r²SCAN predicts that HfZr5Al2N2 (Amm2) has a mean nearest-neighbour (NN) distance of zirconium for a coordination number of 2 of 2.274 angstrom.